Calculated properties

- InP/In0.5625Al0.1875Ga0.25As interface, pseudomorphic on InP(001): HSE06 + spin-orbit coupling band offset CBM(second layer) − CBM(first layer) -0.151 eV, band offset VBM(first layer) − VBM(second layer) -0.351 eV, theoretical band gap of the first layer 1.384 eV, theoretical band gap of the second layer 0.882 eV
- InAs/GaP0.125Sb0.875 interface, pseudomorphic on InAs(001): HSE06 + spin-orbit coupling band offset CBM(second layer) − CBM(first layer) 0.786 eV, band offset VBM(first layer) − VBM(second layer) -0.544 eV, theoretical band gap of the first layer 0.300 eV, theoretical band gap of the second layer 0.543 eV
- Al0.75Ga0.25N/Al0.875Ga0.125N interface, pseudomorphic on AlN(0001): HSE06 + spin-orbit coupling band offset CBM(second layer) − CBM(first layer) 0.210 eV, theoretical band gap of the first layer 5.042 eV, theoretical band gap of the second layer 5.327 eV
- GaSb/In0.9375Ga0.0625As0.375P0.625 on GaSb(001): HSE06 + spin-orbit coupling band offset CBM(second layer) − CBM(first layer) -0.583 eV, band offset VBM(first layer) − VBM(second layer) 0.642 eV, theoretical band gap of the first layer 0.589 eV, theoretical band gap of the second layer 0.648 eV
- In0.9375Al0.0625As/InP interface, pseudomorphic on InAs(001): HSE06 + spin-orbit coupling band offset CBM(second layer) − CBM(first layer) 0.388 eV, band offset VBM(first layer) − VBM(second layer) 0.226 eV, theoretical band gap of the first layer 0.394 eV, theoretical band gap of the second layer 1.008 eV
- InP/In0.8125Al0.1875As interface, pseudomorphic on InP(110): HSE06 + spin-orbit coupling band offset CBM(second layer) − CBM(first layer) -0.144 eV, band offset VBM(first layer) − VBM(second layer) -0.467 eV, theoretical band gap of the first layer 1.384 eV, theoretical band gap of the second layer 0.773 eV
- Al0.375Ga0.625As/In0.0625Al0.1875Ga0.75As0.875Sb0.125 interface, pseudomorphic on GaAs(110): HSE06 + spin-orbit coupling band offset CBM(second layer) − CBM(first layer) -0.168 eV, band offset VBM(first layer) − VBM(second layer) -0.382 eV, theoretical band gap of the first layer 1.811 eV, theoretical band gap of the second layer 1.261 eV
- In0.75Al0.25Sb/In0.875Ga0.125As0.0625Sb0.9375 interface, pseudomorphic on In0.75Al0.25Sb(001): HSE06 + spin-orbit coupling (remark: a layer has next to no gap) band offset CBM(second layer) − CBM(first layer) -0.400 eV, band offset VBM(first layer) − VBM(second layer) -0.095 eV, theoretical band gap of the first layer 0.529 eV, theoretical band gap of the second layer 0.035 eV
- Zn0.25Mg0.75Se/Hg0.375Cd0.625S interface, pseudomorphic on InP(110): HSE06 + spin-orbit coupling band offset CBM(second layer) − CBM(first layer) -1.388 eV, band offset VBM(first layer) − VBM(second layer) -0.335 eV, theoretical band gap of the first layer 3.093 eV, theoretical band gap of the second layer 1.369 eV
- In0.875Ga0.125P/In0.8125Al0.1875P interface, pseudomorphic on InP(001): HSE06 + spin-orbit coupling band offset CBM(second layer) − CBM(first layer) 0.244 eV, band offset VBM(first layer) − VBM(second layer) 0.087 eV, theoretical band gap of the first layer 1.345 eV, theoretical band gap of the second layer 1.676 eV
- GaP/Al0.125Ga0.875P on GaP(110): HSE06 + spin-orbit coupling band offset CBM(second layer) − CBM(first layer) -0.063 eV, band offset VBM(first layer) − VBM(second layer) 0.071 eV, theoretical band gap of the first layer 2.218 eV, theoretical band gap of the second layer 2.226 eV
- In0.6875Al0.3125As0.9375P0.0625/In0.875Al0.125P on InP(001): HSE06 + spin-orbit coupling band offset CBM(second layer) − CBM(first layer) 0.177 eV, band offset VBM(first layer) − VBM(second layer) 0.331 eV, theoretical band gap of the first layer 1.065 eV, theoretical band gap of the second layer 1.573 eV
- GaSb/Hg0.4375Mg0.5625Se0.8125Te0.1875 interface, pseudomorphic on GaSb(110): HSE06 + spin-orbit coupling (remark: this method failed a lab check: barrier for electrons) band offset CBM(second layer) − CBM(first layer) -0.474 eV
- In0.0625Al0.25Ga0.6875N/In0.3125Al0.6875N on GaN(0001): HSE06 + spin-orbit coupling band offset CBM(second layer) − CBM(first layer) -0.302 eV, theoretical band gap of the first layer 3.473 eV
- In0.1875Al0.8125As0.1875P0.8125/MgS0.875Te0.125 interface, pseudomorphic on MgS(110): HSE06 + spin-orbit coupling (remark: this method failed a lab check: barrier for electrons) band offset CBM(second layer) − CBM(first layer) 0.317 eV
- InP/In0.5Ga0.5As0.75P0.25 interface, pseudomorphic on InP(001): HSE06 + spin-orbit coupling band offset CBM(second layer) − CBM(first layer) -0.170 eV, band offset VBM(first layer) − VBM(second layer) -0.387 eV, theoretical band gap of the first layer 1.384 eV, theoretical band gap of the second layer 0.827 eV